VSnPt2Se8 [C2/m], sheet, 1 layer by PBEsol+DMFT => largest paramagnetic-state d-shell local moment at long times 1.180 μ_B, instantaneous d-shell moment (maximum over sites) 2.041 μ_B, m*/m_band 1.845
Mn4PAs3 [Pm] by PBEsol+DMFT => largest paramagnetic-state d-shell local moment at long times 1.449 μ_B, instantaneous d-shell moment (maximum over sites) 2.325 μ_B
Cu4MnSe4 [I-42m] by PBEsol+DMFT => largest paramagnetic-state d-shell local moment at long times 3.780 μ_B, instantaneous d-shell moment (maximum over sites) 3.917 μ_B
PdAl [P213], Fe substituting for Al, 1 in 16 by PBEsol+DMFT => largest paramagnetic-state d-shell local moment at long times 2.822 μ_B, instantaneous d-shell moment (maximum over sites) 2.945 μ_B